Computed values

According to DFT (PBEsol), NaLi3NpO5 [Cm, monoclinic] has a shear modulus (Hill average) of 38.31 GPa, a Young's modulus (Hill average) of 95.91 GPa, a highest zone-centre vibration of the computed cell of 686.3 cm⁻¹, a largest spin moment on one atom of 0.905 μB, an energy of mixing from Na4NpO5 and Li4NpO5 in the I4/m structure of 27.95 meV/atom and a Poisson's ratio (Hill average) of 0.252.
According to SevenNet-0 (machine-learned potential), Rh6CuNiAl4 [I4/mmm, tetragonal] has a shear modulus (Hill average) of 46.07 GPa, a Young's modulus (Hill average) of 128.2 GPa, a highest zone-centre vibration of the computed cell of 316.9 cm⁻¹, an energy of mixing from Rh3CuAl2 and Rh3NiAl2 in the P4/mmm structure of 5.729 meV/atom, a Poisson's ratio (Hill average) of 0.392 and a longitudinal speed of sound in a polycrystal of 5.465 km/s.
According to Stillinger-Weber (force field), Cd3Hg3S2Se4 [P1, triclinic] has a shear modulus (Hill average) of 26.87 GPa, a Young's modulus (Hill average) of 69.49 GPa, a highest zone-centre vibration of the computed cell of 352.2 cm⁻¹, an energy of mixing from Cd3SSe2 and Hg3SSe2 in the Cc structure of 1.444 meV/atom, a Poisson's ratio (Hill average) of 0.293 and a longitudinal speed of sound in a polycrystal of 3.679 km/s.
According to MACE-MPA-0 (machine-learned potential), Fe5Co3NiPd [Cm, monoclinic] has a shear modulus (Hill average) of 63.80 GPa, a Young's modulus (Hill average) of 171.9 GPa, a highest zone-centre vibration of the computed cell of 273.3 cm⁻¹, a Poisson's ratio (Hill average) of 0.347, a longitudinal speed of sound in a polycrystal of 5.676 km/s and a transverse speed of sound in a polycrystal of 2.745 km/s.
According to SevenNet-0 (machine-learned potential), Ba8Sr3CaN4Bi4 [I4/mmm, tetragonal] has a shear modulus (Hill average) of 19.14 GPa, a Young's modulus (Hill average) of 49.75 GPa, a highest zone-centre vibration of the computed cell of 318.9 cm⁻¹, an energy of mixing from Ba2SrNBi and Ba2CaNBi in the P4/mmm structure of -0.307 meV/atom, a Poisson's ratio (Hill average) of 0.300 and a longitudinal speed of sound in a polycrystal of 3.414 km/s.
At the EAM (force field) level, Ag5Pd3Al [Imm2, orthorhombic] shows a shear modulus (Hill average) of 37.65 GPa, a Young's modulus (Hill average) of 103.0 GPa, a highest zone-centre vibration of the computed cell of 254.2 cm⁻¹, an energy of mixing from Pd8Al and Ag8Al in the I4/mmm structure of 55.13 meV/atom, a Poisson's ratio (Hill average) of 0.368 and a longitudinal speed of sound in a polycrystal of 4.208 km/s.
At the PET-OMat-S (machine-learned potential) level, MnPd3Pt2 [C2, monoclinic] (remark: not the ground state) shows a shear modulus (Hill average) of 54.44 GPa, a Young's modulus (Hill average) of 141.9 GPa, a highest zone-centre vibration of the computed cell of 208.9 cm⁻¹, an energy of mixing from MnPt5 and MnPd5 in the C2/m structure of -23.77 meV/atom, a Poisson's ratio (Hill average) of 0.303 and a longitudinal speed of sound in a polycrystal of 3.715 km/s.
According to PET-OMAD-S (machine-learned potential), Na2CdBr4 [Cmmm, orthorhombic] has a shear modulus (Hill average) of 7.82 GPa, a Young's modulus (Hill average) of 19.82 GPa, a Poisson's ratio (Hill average) of 0.267, a longitudinal speed of sound in a polycrystal of 2.516 km/s, a transverse speed of sound in a polycrystal of 1.419 km/s and an elastic Debye temperature of 152.7 K.